{"compound": "TaNi5", "space_group": "C2/m", "method": "optB86b-vdW", "density of states within about 0.2 eV of the Fermi energy [states/eV per atom]": 0.789}
{"compound": "AgCu", "space_group": "#221", "method": "WC", "density of states within about 0.2 eV of the Fermi energy [states/eV per atom]": 0.281, "Fermi velocity averaged over the Fermi surface [10⁵ m/s]": 12.88, "G_Hill [GPa]": 27.84, "Young's modulus (Voigt–Reuss–Hill average) [GPa]": 78.08, "elastic modulus C11 [GPa]": 136.6, "elastic modulus C12 [GPa]": 131.8}
{"compound": "ZrV3C4", "space_group": "#25", "method": "v2-sregTM", "density of states within about 0.2 eV of the Fermi energy [states/eV per atom]": 0.520}
{"compound": "Hf2ZrSe4Te2", "space_group": "#156", "system": "P = 3 GPa", "method": "LAK", "density of states within about 0.2 eV of the Fermi energy [states/eV per atom]": 0.164}